First-principles data

When a Ga atom (bonded to 5 O; 3.53 Å from the defect) at an O vacancy (charge +2; the missing O was bonded to 3 In; nearest metals In at 2.3 Å, In at 2.5 Å, In at 2.7 Å, In at 3.2 Å and Ga at 3.5 Å) in non-crystalline InGaZnO4 formed by cooling at 270 kelvin per picosecond is calculated with r2SCAN (remark: not checked against measurements; a learned potential made the glass; without the cell's charged background, about 0.2 eV higher per unit of positive charge; with the core hole its sign may differ), the initial-state Ga 1s binding energy relative to the average for gallium in the defect-free film is -0.23 eV and the Ga 1s BE shift (initial state only, same atom, defective minus pristine) is -0.12 eV.
We ran RPBE//rev-vdW-DF2 on decomposition of adsorbed CHCC to adsorbed CHC and adsorbed atomic carbon on the Ru(10-11) surface (remark: not checked against measurements) and found that its ΔE_rxn (species adsorbed separately) is -0.79 eV.
We ran RPBE-D3//r2SCAN+rVV10 on adsorbed SiCl4 on clean MgO(100) (molecular adsorbate, areal density 0.71 nm⁻²) (remark: not checked against measurements; a bond of the surface opens) and found that its ΔE_ads (negative means binding) is -1.39 eV.
We ran HSE06-D3//r2SCAN+rVV10 on AlMe2Cl adsorbed on β-Si3N4(0001) with 6.0 OH and 6.0 NH per nm² (molecular adsorbate, areal density 0.67 nm⁻²) (remark: not checked against measurements; the surface is metastable, as it has a lower form; a bond of the surface opens) and found that its adsorption energy with respect to 1/2 (AlMe2Cl)2(g) is -0.94 eV.
We ran LDA on zinc blende GaN co-doped with 33.3% Zn and 16.7% Nb on the cation sites (fully relaxed Ga24Zn16Nb8N48 supercell, one special quasi-random structure) (remark: not checked against measurements) and found that its lattice parameter a is 4.534 Å.
When heavily germanium-doped InAs (F-43m, 1.1×10²¹ dopant atoms/cm³ on 6.25% of the indium sites) (neutral dopants in a periodic supercell, lattice constants fixed at the undoped r2SCAN+rVV10 values, without SOC) is calculated with r2SCAN (remark: the same calculation in HSE06 missed its lab check), the BM shift (undoped host, RBA, same electron density n) is 1.569 eV, the Drude effective mass of the dopant-free host with as many conduction electrons, modelled with rigid bands is 0.256 mₑ and the unscreened plasma energy of the undoped host in the rigid-band approximation at the same electron concentration is 2.45 eV.
When the breaking of the Si-N bond of the SiN_x model cluster Si(NHSiH3)(NH2)2-NH2 by the HF/H3O⁺ pair in water (microsolvated by 3 additional H2O, c(preassociated etchant) = 1 mol/L, associative path) is calculated with PBE0-D3(BJ)/SMD//B3LYP-D4 (remark: this method missed its lab check; the change with temperature is unreliable; ωB97M-V's Si-N barriers are far below those from measured etch rates), the log₁₀(k_TST/s⁻¹) per bond (80 °C, [preassociated etchant] = 1 M) is 7.7.
We ran HSE06 ΔSCF on r2SCAN+rVV10 geometries on a C atom (bonded to 3 H and 2 Al) of intact adsorbed Al2Me6 on α-cristobalite SiO2(101) surface with 4.9 single silanol groups per nm² (surface coverage 0.61 nm⁻²) (remark: its lab check passed, but had no case like this; partly dissociated, with a bond stretched by over 18%) and found that its C 1s binding energy (referenced to the vacuum level of the adsorbate-free surface, calibrated to one measured line) is 289.40 eV.
When butanethiol adsorbed on amorphous Ta2O5 surface bearing 4.7 OH groups per nm² (1.27 nm² supercell) is calculated with transition-state theory on optB88-vdW//r2SCAN+rVV10 (remark: not checked against measurements; one patch of a glass that a learned potential made; the slab has a lower form), the Arrhenius parameter E_a of molecular desorption at 250 °C is 1.29 eV, the log10 of the rate constant for non-dissociative desorption in s⁻¹ at 150 °C is 2.8, the log10 of the rate constant for non-dissociative desorption in s⁻¹ at 250 °C is 5.8, the log10 of the rate constant for non-dissociative desorption in s⁻¹ at 350 °C is 7.8 and the log10 of the rate constant for non-dissociative desorption in s⁻¹ at 450 °C is 9.2.
We ran r2SCAN-D4//ωB97X-D3(BJ) on the gas-phase dissociative ionization e⁻ + Te(NMe2) → Te + NMe2⁺ + 2 e⁻ (remark: not checked against measurements; a ground state's spin is unsure; the ion is taken intact, though it has a lower isomer) and found that its reaction threshold energy from thermochemistry at 0 K is 10.40 eV.
We ran rev-vdW-DF2//r2SCAN+rVV10 on the reaction Mo(NtBu)2(NMe2)2 → Mo(NtBu)2(NMe2)* + NMe2* (Mo(NtBu)2(NMe2)2 = bis(tert-butylimido)bis(dimethylamido)molybdenum) at a full inhibitor layer of trimethoxy(propyl)silane (bound by Si(nPr)(OMe)3 → SiC5H13O2* + CH2O* + ½ H2; 2.0 per nm²) on bare Mo(110) surface (1.54 nm² supercell) (remark: not checked against measurements; a product has no bond to the surface, and might desorb; the inhibitors move aside, over an unknown barrier) and found that its ΔE, separated reactants → adsorbed products is 0.91 eV.
When N-doped Pca2₁ HfO2 with N substituting on 6.25% of the anion sublattice and compensating O vacancies on 3.12% of O sites (Hf32O58N4 supercell, zero stress) is calculated with HSE06 (remark: not checked against measurements), the calculated bandgap energy (counting any defect levels) is 4.83 eV.
When an O atom (bonded to 1 Ga and 2 Zn; 3.21 Å from the defect) at interstitial H (charge -1; as H on metal; nearest metals Zn at 1.8 Å, In at 1.8 Å, Ga at 2.5 Å, Ga at 3.1 Å and In at 3.2 Å) in amorphous phase of In-Ga-Zn-O with 2:2:1 cation stoichiometry is calculated with LAK on r2SCAN geometries (remark: such values missed their lab check; a learned potential made the glass; usually not the lowest form at this charge), the ¹⁷O C_Q is 2.84 MHz.
We ran ωB97M-V without VV10//ωB97X-D3(BJ) on gaseous SeOF (name: fluorooxoselenium) (remark: not checked against measurements) and found that its orientationally averaged static electronic polarizability is 4.54 Å^3.
We ran ωB97M-V//ωB97X-D3(BJ) on gaseous IrCl4⁺ (singlet, cation of: iridium tetrachloride) and found that its singlet-to-triplet electronic energy change is 0.48 eV.
We ran HSE06 + Boltzmann transport with a constant mean free path on IrTaSi (space group Pnma) (r²SCAN geometry, b < a < c setting) (remark: the same calculation in r2SCAN missed its lab check) and found that its Hall carrier density at 295 K from the absolute value of the average Hall coefficient is 1.69 ×10²² cm⁻³ and its ratio of Hall mobility to mean free path (in nm) at 295 K is 0.739 cm² V⁻¹ s⁻¹.
We ran r2SCAN on a Ga atom (bonded to 4 O; 3.02 Å from the defect) at an O vacancy (charge 0; the missing O was bonded to 1 Ga and 2 Zn; nearest metals Zn at 1.3 Å, Ga at 1.8 Å, Zn at 2.8 Å, Ga at 3.0 Å and Zn at 3.1 Å) in amorphous Ga-Zn-O with Ga:Zn = 2:1 (remark: such values missed their lab check; a learned potential made the glass; includes a lasting rearrangement of the glass) and found that its C_Q(⁷¹Ga) is 20.0 MHz and its quadrupole asymmetry parameter η is 0.77.
We ran LDA on r2SCAN geometries on the intrinsic I_1 fault on the (0001) plane in Os (space group P63/mmc) (remark: not checked against measurements) and found that its planar fault energy is 417 mJ/m².
We ran harmonic transition-state theory on optB88-vdW//rev-vdW-DF2 on the reaction HF* → F* + H* on Ir(111) precovered with 13.6 F per nm² (1.03 nm² cell) (remark: the same calculation in rev-vdW-DF2 missed its lab check on clean surfaces' barriers; only an estimate, as no saddle converged; may be too fast, as any rise to the separated fragments isn't counted; a reactant or product has no intact minimum) and found that its common logarithm of the rate constant of the back reaction in s⁻¹ per site, at 300 °C and unit coverages is 4.0.
We ran harmonic transition-state theory on rev-vdW-DF2 on Br transfer from adsorbed SiBr3 to the Si/Ti-terminated C54-TiSi2(131) surface (unit cell with a < b < c) to give SiBr2* and Br* (remark: this method missed its lab check on barriers; a reactant or product has no intact minimum; further bonds break past the saddle) and found that its log10 of the forward rate coefficient in s⁻¹ at 200 °C is 11.9, its log10 of the forward rate coefficient in s⁻¹ at 300 °C is 12.1 and its log10 of the forward rate coefficient in s⁻¹ at 400 °C is 12.2.
We ran CCSD(T)//ωB97X-D3(BJ) on the gas-phase dissociative ionization e⁻ + AlMe2(OiPr) → AlMe(OiPr)⁺ + CH3 + 2 e⁻ (remark: not checked against measurements) and found that its reaction threshold energy from thermochemistry at 0 K is 9.80 eV.
We ran HSE06 ΔSCF on r2SCAN+rVV10 geometries on a surface Hf atom (bonded to 6 O, and to S of the adsorbate; 1.8 Å below the adsorbate-free surface's top heavy atom) beside intact adsorbed BuSH on (-111)-oriented monoclinic HfO2 after surface hydroxylation (2.3 × 10¹⁴ terminal and 2.3 × 10¹⁴ bridging OH groups/cm²) (surface coverage 0.76 nm⁻²) (remark: its lab check passed, but had no case like this; its calibration, in a metal, may not carry over; less sure for a transition metal in a compound) and found that its Hf 4f7/2 binding energy (referenced to the vacuum level of the adsorbate-free surface, calibrated to one measured line) is 21.39 eV.
When single-atom Ag on a suspended graphene sheet with a 4N-substituted divacancy rim (where the adatom comes to rest) is calculated with r2SCAN+rVV10 (remark: this method missed its lab check), the out-of-plane distance from the centre plane of the sheet is 1.30 Å.
We ran HSE06 on C migration by the interstitial mechanism in HfSiO4 (space group I41/amd) (path: the lowest for long-range travel along one line, charge -2) (remark: a rival form or path lies close; not checked against measurements) and found that its migration volume ΔV_m = ∂E_m/∂P is -8.0 Å^3, its rate of change of the diffusion barrier with equibiaxial tensile strain in the (001) plane is 268 meV/%, its (∂E_m/∂ε)_min over orientations, uniaxial stress along [100], tension positive is 62 meV/% and its maximum strain derivative of the migration barrier over orientations, uniaxial stress along [100] (tensile strain positive) is 193 meV/%.